Simulation summary

## (101) surface of α-cristobalite SiO2 with 4.9 Q³ silanols/nm², band of the Si-O stretch of OH bonded to Si (mixed with the motion of the slab's own bonds; bend of OH bonded to Si; 7 modes per cell) at the reacting site before the step Hf-O-H* + HfCl4 → Hf-O-HfCl3* + HCl (earlier: HfCl4 binds at O-H and loses Cl as HCl, then H2O replaces the grafted group's Cl with OH, releasing HCl (three times)), cell area 1.6 nm²
DFT-PBEsol results
mean internuclear distance r of the bonds taking part in the stretch: 1.629 Å

## amorphous In-Zn oxide (In:Zn = 2:1), H atom (neighbours Zn at 1.66 Å (which has 4 O), Zn at 1.91 Å (4 O), In at 2.35 Å (4 O); nearest O at 2.60 and 2.82 Å) at an O vacancy holding one H (charge 0; as H on metal; the missing O was bonded to 2 In and 1 Zn; nearest metals In at 2.1 Å, In at 2.2 Å, Zn at 2.8 Å, In at 3.5 Å and Zn at 3.7 Å)
LAK on r²SCAN geometries results
remark: not checked against measurements; a learned potential made the glass; it may ionize in a larger cell; this form is never the stable one in HSE06
isotropic part of the ¹H hyperfine tensor: 36.8 MHz
smallest-magnitude eigenvalue of the ¹H hyperfine matrix: 34.7 MHz
principal value of A(¹H) with the second-largest magnitude: 35.4 MHz
largest-magnitude principal value of the ¹H hyperfine tensor: 40.5 MHz

## aqueous Mo-O scission with HF2⁻ as the etching species (MoO2(OH)-OMoO2OH cluster for MoO3), with 3 extra explicit water molecules and 1 M etchant, route where the new group first attaches to the metal
r²SCAN-D4/SMD//B3LYP-D4 results
remark: this method missed its lab check; a lower path may exist; the metal has fewer neighbors than in many solids, so may react far more easily than its film; the metal may hold too few waters; ωB97M-V's barriers on metals are below measured ones; forms with a further bridge, which can be much lower, were left out
lg(k/s⁻¹) per bond from Eyring theory at 25 °C and c(etchant) = 1 mol/L: 7.7

## (001)-oriented Si with an otherwise H-saturated 2×1 surface reconstruction, reaction GeCl3* + H* → GeCl2* + HCl(g) (elimination from an adsorbed fragment; the group's Cl leaves with the other site's H) at neighbouring atoms of two dimers in one row (Ge-GeCl3 and Ge-H), 2.36 nm² supercell
rev-vdW-DF2//r²SCAN+rVV10 results
remark: not checked against measurements; the path ends above the lowest product, and the step's own rise may be far lower; the path's product lies well above the lowest
overall energy barrier including desorption (largest rise from any state to a subsequent one): 2.07 eV

## monoclinic zirconium(IV) oxide, niobium on the zirconium site paired with germanium on the zirconium site, charge +1, atom: O with 1 Ge at 1.93 Å, 1 Nb at 2.13 Å and 1 Zr at 2.20 Å, 1.9 Å from the defect
DFT-r2SCAN results
ground-state q_Bader(O): -1.27 e
defect-induced change in the Bader charge on oxygen: 0.03 e

## α-Ga2O3 (R-3c) with Sn on 3.12% of the Ga sites (1.3×10²¹ cm⁻³), periodic array of neutral dopants, at the undoped r2SCAN lattice, no spin-orbit coupling
DFT-r2SCAN results
remark: not checked against measurements
band velocity renormalization v/v_undoped at the Fermi surface (corrected for Brillouin-zone folding): 0.99
unfolded spectral weight at the Fermi wave vector kF: 93 %
proportion of the band's wavefunction weight on Sn sites at E = EF: 6.5 %
pre-doping band weight on the replaced atom at EF: 1.6 %

## initially clean buckled-dimer Si(100)-p(2×2) with 10.2 Cl atoms added per nm², one impact of a neutral 35 eV Ar atom, normal incidence, impact parameter 1.55 Å to Cl (0.7 Å below the top) and 1.81 Å to another Cl (1.9 Å below the top), slab at 0 K, depths below the host's highest atom, negative above it
r²SCAN molecular dynamics results
remark: one trajectory, not a mean
potential energy gained by the system at time 33.6 fs: 8.54 eV
potential energy gained by the system at time 36.3 fs: 8.89 eV
potential energy gained by the system at time 79.3 fs: 12.25 eV
potential energy gained by the system at time 270.3 fs: 16.85 eV
potential energy gained by the system at time 495.3 fs: 12.72 eV
potential energy gained by the system at time 648.3 fs: 10.93 eV

## amorphous Ga-Zn-O with Ga:Zn = 5:1, Ga atom (neighbours O at 1.84, 1.85 and 1.86 Å; H at 1.58 Å; nearest metal Ga at 3.00 Å; 1.58 Å from the defect) at interstitial H (charge -1; as H on metal; nearest metals Ga at 1.6 Å, Zn at 1.9 Å, Ga at 3.0 Å, Ga at 3.2 Å and Ga at 3.2 Å)
HSE06 ΔSCF on r²SCAN geometries results
remark: not checked against measurements; a learned potential made the glass; usually not the lowest form at this charge; without the cell's charged background, about 0.2 eV higher per unit of positive charge
Ga 2p BE shift vs. mean Ga BE of the defect-free film: 0.30 eV

## wurtzite gallium mononitride (P6_3mc), iridium on the gallium site, charge +1, spin 1/2, about Cs symmetry, nucleus: Ga with 4 N at 1.93 to 1.99 Å, 3.13 Å from the atom with the most spin, mean of 2 alike
DD-PBE0 on HSE06 geometries results
remark: the isotropic part lacks core polarization
Fermi contact term for ⁶⁹Ga: -12.9 MHz
b(⁶⁹Ga) (axial hf term, A∥ = a + 2b): 0.90 MHz

## (Be, Zr)-codoped w-AlN with Be on 12.5% and Zr on 12.5% of cation sites, unstressed, one Al36Be6Zr6N48 SQS, uniform polarity inversion across the flat-layer hexagonal state
DFT-r2SCAN results
remark: not checked against measurements
polarization switching barrier: 181.5 meV per formula unit
reaction energy of polarization switching, E_final − E_initial, without dopant rearrangement: -3.6 meV per formula unit
Ps along c (ΔP/2): 120.1 μC/cm²

## amorphous Ga-Zn-O with Ga:Zn = 2:1, O atom (bonded to 2 Ga; 3.48 Å from the defect) at an O vacancy (charge +2; the missing O was bonded to 3 Ga; nearest metals Ga at 1.7 Å, Ga at 1.9 Å, Ga at 2.5 Å, Ga at 3.3 Å and Zn at 3.3 Å)
LAK on r²SCAN geometries results
remark: such values missed their lab check; a learned potential made the glass; includes a lasting rearrangement of the glass
¹⁷O C_Q: -5.24 MHz

## the reaction Al(CH3)I2* → Al(CH3)I* + I* on Mo(110)
harmonic transition-state theory on rev-vdW-DF2 results
remark: this method missed its lab check on barriers; a bond is so stretched that an adsorbate may be little more than its pieces; a pose with a barely broken bond is lower
log10 of the rate constant of the forward reaction in s⁻¹ at 200 °C: 10.7
log10 of the rate constant of the forward reaction in s⁻¹ at 300 °C: 11.0
log10 of the rate constant of the forward reaction in s⁻¹ at 400 °C: 11.2

## fluorinated monoclinic HfO2(-111) surface (18.3 F/nm²), C atom (bonded to 2 H and 2 C) of intact adsorbed EtCOOH, adsorbed at an areal density of 0.76/nm²
r²SCAN ΔSCF on r²SCAN+rVV10 geometries results
remark: its lab check passed, but had no case like this; the surface is metastable, as it has a lower form; a bond of the surface opens
C 1s binding energy (referenced to the vacuum level of the adsorbate-free surface, calibrated to one measured line): 291.69 eV

## MoOCl4 at Si-terminated MoSi2(112) (tetragonal polymorph) precovered by 3.2 N(CH3)2 per nm², surface cell area 1.24 nm²
RPBE//rev-vdW-DF2 results
remark: the same calculation in rev-vdW-DF2 missed its lab check on clean surfaces
adsorption energy E_ads (negative = bound): -0.28 eV

## 4H-carborundum, sulfur on the carbon site paired with gallium on the silicon site, 4H polytype, charge 0, spin 1/2, on the hexagonal site of C and the hexagonal site of Si, about C1 symmetry, nucleus: C with 4 Si at 1.87 to 1.90 Å, 4.52 Å from the atom with the most spin
DFT-HSE06 results
remark: may not be the lowest state of this charge; the cell is far too small for this state; sensitive to the k-mesh; rough, as it's sensitive to the k-mesh
¹³C Fermi contact term a: 35.7 MHz
axial component b of the carbon-13 hyperfine tensor (A∥ = a + 2b): 0.61 MHz

## interfacial N dangling bond backed by three Ga, with F added, in Al2O3/Al0.25Ga0.75N(0001), depth 1.2 Å in the Al0.25Ga0.75N, N-polar (000-1) face against Al2O3, interface 2
DFT-r2SCAN results
remark: one site in one model; a lower structure may be missing; the passivant doesn't stay bonded at the defect; the defect moves or rebonds away from this site; its depth differs with its charge; the same calculation in HSE06 missed its lab check
thermodynamic charge transition level ε(0/-1) referenced to the Al0.25Ga0.75N valence band maximum: 0.49 eV
thermodynamic charge transition level ε(-1/-2) referenced to the Al0.25Ga0.75N valence band maximum: 1.41 eV

## regular Si atom (as a self-trapping site) near the interface of La-doped HfO2/SiO2 on Si(001), 0.6 Å into the amorphous HfO2 from interface 2, the first interface of SiO2 with HfO2, at a site bonded to 4 O, Fermi level at the VBM of Si
HISS results
remark: one site in one model; not checked against measurements
formation energy from the neutral site as built, charge 0: 0.00 eV

## bare Ge(100) in the p(2×2) buckled-dimer reconstruction, Cl atom (in Cl2P; bonded to P; one of 2 alike) of reacted PCl3 (split into Cl2P (on Ge) and Cl (on Ge)), adsorbed at an areal density of 0.78/nm²
r²SCAN on r²SCAN+rVV10 geometries results
remark: other products may be lower
Bader atomic charge q(Cl) in the electronic ground state: -0.57 e
range of initial-state Cl 2p3/2 core-level shifts among like atoms (max − min): 0.11 eV

## reaction TaH2Cp2* → TaHCp2* + H* on N-terminated ε-TaN(10-11)
optB88-vdW//rev-vdW-DF2 results
remark: the same calculation in rev-vdW-DF2 missed its lab check; an adsorbate's ring lies on the surface, and has nearly left its metal
forward activation barrier from the adsorbed reactant: 0.28 eV

## amorphous In-Ga-Zn oxide (In:Ga:Zn = 2:3:1), O vacancy (charge +1; the missing O was bonded to 1 In and 2 Ga; nearest metals Ga at 1.8 Å, In at 2.0 Å, Ga at 2.2 Å, Zn at 3.0 Å and In at 3.2 Å)
DFT-r2SCAN results
remark: not checked against measurements; a learned potential made the glass; this form is never the stable one in HSE06
square root of the second central moment of the full EPR spectrum due to In, Ga and H hyperfine interactions: 94.8 mT
standard deviation of the full EPR spectrum due to In, Ga and H hyperfine splittings excluding the largest-contributing nucleus: 51.5 mT
spin participation ratio (as a fraction of a cell of about 170 atoms): 0.047

## ordered Hf0.5Zr0.5O2 (Cmmm), gadolinium on the hafnium site
DD-RSH-CAM results
magnitude of the Gd displacement from its lattice site for defect charge +1: 0.04 Å

## bare α-Al2O3(0001), C atom (bonded to 2 C and 2 Co) of intact adsorbed dicobalt hexacarbonyl tert-butylacetylene, coverage 0.73 per nm²
PBEsol ΔSCF on r²SCAN+rVV10 geometries results
remark: its lab check passed, but had no case like this; a bond of the surface opens
C 1s binding energy (referenced to the vacuum level of the adsorbate-free surface, calibrated to one measured line): 290.33 eV

## clean wurtzite ZnO(10-10), O atom (in C2H3O2; bonded to C, and to Zn of the surface; one of 2 alike) of reacted acetic acid (split into C2H3O2 (on Zn) and H (on O)), adsorbed at an areal density of 0.75/nm²
r²SCAN ΔSCF on r²SCAN+rVV10 geometries results
remark: other products may be lower
O 1s binding energy (referenced to the vacuum level of the adsorbate-free surface, calibrated to one measured line): 537.00 eV
O 1s core-level shift with respect to the substrate line: 1.53 eV
initial-state O 1s chemical shift referenced to the substrate signal: 0.16 eV
final-state contribution to the O 1s core-level shift relative to the substrate peak: 1.37 eV

## AlH(CH3)2* → AlH(CH3)* + CH3* on the (110) face of CoAl, Al/Co-terminated, with 3.3 CH2CHCH2 nm⁻² preadsorbed, surface cell area 0.91 nm²
harmonic transition-state theory on rev-vdW-DF2 results
remark: this method missed its lab check on clean surfaces' barriers; the saddle has no imaginary mode on a rigid slab; the barrier may be too low, as DFT didn't follow the whole path
log10 of the rate constant of the forward reaction in s⁻¹ at 200 °C: 0.7
log10 of the rate constant of the forward reaction in s⁻¹ at 300 °C: 2.7
log10 of the rate constant of the forward reaction in s⁻¹ at 400 °C: 4.2
log10 of the site-normalized backward rate constant in s⁻¹ at unit coverages, 300 °C: -4.2
log10 of the probability of reaction per impinging gas molecule at 300 °C, provided the layer does not block it: 0.0